Simulation summary

At the PBEsol level, RuCuAl6 (Fm-3m) shows a lowest optical phonon at the zone centre (negative if imaginary) of 101.9 cm⁻¹, an electron-phonon coupling constant λ of 0.739 and an electrons' mean free path at 300 K of 5.262 nm.